First-principles data

When hexagonal MnGe (manganese monogermanide) (P63/mmc) (without spin polarization) is calculated with r²SCAN, the formation energy is 0.30 eV/atom.
When rhombohedral AlFe3NbSc (R3m) is calculated with r²SCAN, the formation energy is -0.20 eV/atom.
When tetragonal SnCrV (P4/nmm) is calculated with r²SCAN, the formation energy is 0.01 eV/atom.
We ran r²SCAN on triclinic PbSrSb2O8 (P-1) and found that its formation energy is -1.69 eV/atom.
We ran r²SCAN+U on hexagonal Mn3SrO4 (P63mc) and found that its formation energy is -2.19 eV/atom.
We ran r²SCAN on orthorhombic AgCaSrF5 (Cmcm) and found that its formation energy is -3.43 eV/atom.
When triclinic Mn7Mg8Li31N28 (P1) is calculated with r²SCAN, the formation energy is -0.69 eV/atom.
When tetragonal SnCuTi2 (I4/mcm) is calculated with r²SCAN, the formation energy is -0.26 eV/atom.
We ran r²SCAN+rVV10 on Sn2OS3 (P-3m1) and found that its formation energy is -0.80 eV/atom.
When CaVN2 (P4/nmm) is calculated with r²SCAN, the formation energy is -1.27 eV/atom.
We ran r²SCAN on MgSi3 (Cmcm) and found that its formation energy is 0.00 eV/atom.
We ran r²SCAN on rhombohedral InSc4N5 (R-3m) and found that its formation energy is -1.71 eV/atom.
We ran r²SCAN on orthorhombic BiLi5O (Cmme) and found that its formation energy is -1.12 eV/atom.
When trigonal In4SrLi4Ge4 (P-3m1) is calculated with r²SCAN, the formation energy is -0.36 eV/atom.
When triclinic Ru7Si8 (P1) is calculated with r²SCAN, the formation energy is -0.57 eV/atom.
When trigonal TiZrCs5F13 (P3m1) is calculated with r²SCAN, the formation energy is -3.50 eV/atom.
When trigonal Y3GdCOCl4 (P3m1) is calculated with r²SCAN, the formation energy is -2.25 eV/atom.
When MnFe3In3GaO12 (Cmcm) is calculated with r²SCAN+U, the formation energy is -1.85 eV/atom.
We ran r²SCAN on tetragonal IrMn2 (P4/mmm) and found that its formation energy is -0.41 eV/atom.
We ran r²SCAN on RaGeF6 (F-43m) and found that its formation energy is -3.29 eV/atom.
When Fe2TiO5 (C2) is calculated with r²SCAN+U, the formation energy is -2.27 eV/atom. In the lab, Fe2TiO5 (pseudobrookite, Cmcm) shows a formation enthalpy of -1753.5 kJ/mol, or -2.2717 eV/atom (298 K).
We ran r²SCAN on tetragonal PdFe5 (P4/mmm) and found that its formation energy is -0.04 eV/atom.
When Zn3CoO4 (P3m1) is calculated with r²SCAN+U, the formation energy is -1.59 eV/atom.
When trigonal RbFeMo2O8 (rubidium iron molybdate) (P-3) is calculated with r²SCAN+U, the formation energy is -1.99 eV/atom.